compound  case  method  remark  Zn 1s binding energy shift in the initial-state approximation, relative to the Zn mean in the pristine film [eV]  initial-state contribution to the Zn 1s binding energy shift, referenced to the same atom with no defect present [eV]
In-Ga-Zn oxide (amorphous, 1:3:6 metal atomic ratio)  Zn atom (bonded to 3 O and 1 H; to 3 O without the defect; 1.70 Å from the defect) at interstitial H (charge -1; as H on metal; nearest metals Zn at 1.6 Å, Zn at 1.7 Å, Zn at 2.9 Å, Zn at 3.1 Å and Zn at 3.2 Å)  DFT (r2SCAN)  not checked against measurements; a learned potential made the glass; usually not the lowest form at this charge; includes a lasting rearrangement of the glass; without the cell's charged background, about 0.2 eV higher per unit of positive charge; with the core hole its sign may differ  0.61  -0.22
amorphous In-Zn mixed oxide with a molar In-to-Zn ratio of 1:3  Zn atom (bonded to 4 O; 3.79 Å from the defect) at an O vacancy holding one H (charge +1; as H on metal; the missing O was bonded to 1 In and 3 Zn; nearest metals Zn at 2.0 Å, Zn at 2.1 Å, In at 2.4 Å, Zn at 2.8 Å and Zn at 3.4 Å)  DFT (r2SCAN)  not checked against measurements; a learned potential made the glass; without the cell's charged background, about 0.2 eV higher per unit of positive charge; with the core hole its sign may differ  -0.19  0.11